1. RbGeSbBr₆ (space group P312): HSE06 hybrid DFT me* 0.62 m_0
2. ZrLa₂CaO₆ (space group P2₁/c): DFT-LDA (remark: doubtful) me* 1.79 m_0
3. Ti₂HfSiO₈ (space group Cmm2): rMS-RPBEl me* 1.29 m_0
4. Cs₂IBr₃F₂ (space group I4mm): PBEsol+D3(BJ) me* 0.46 m_0
5. ordered Sr₂Si₀.₅Ge₀.₅O₄ (space group Cmmm): rSCAN me* 0.45 m_0
6. Al6P5Sb (space group C2): PBEsol+D3(BJ) me* 0.29 m_0
7. ScCsS₂ (space group R3m): DFT (PBEsol) me* 0.58 m_0
8. ZrAg₃NaSeS₃ (space group R3m): GAM me* 0.36 m_0
9. Bi₂PbS₄ (space group R3̄m): HSE06 hybrid DFT me* 0.23 m_0
10. BiSeBr (space group P3m1), sheet, 4 layers: HSE06+D3 me* 0.26 m_0
11. Sn₂CaTe₃ (space group Immm): DFT-LDA me* 0.13 m_0
12. HfCu₂Se₃ (space group P2₁/m): HSE06+D3(BJ) me* 0.50 m_0